Calculated properties

## cubic PbZrO3 in Pm-3m, initial space group: Pm-3m
MACE-MPA-0 (machine-learned potential) results
energy relative to the I4/m phase: 28.68 meV/atom

## ordered SrZr0.5Ti0.5O3 in Fm-3m
r2SCAN results
remark: doubtful: it includes the strain energy of another functional's geometry
energy relative to the I4/m phase: 10.54 meV/atom

## NbCl5 in Cmcm
PBE+D3(BJ) results
energy relative to the I4/m phase: 336.6 meV/atom

## cubic PbTiO3 in Pm-3m, relaxed from Pmmm
rVV10 results
remark: doubtful: it includes the strain energy of another functional's geometry
energy relative to the I4/m phase: -9.79 meV/atom

## Li6NBr3 in Fm-3m
PBE results
energy relative to the I4/m phase: 28.38 meV/atom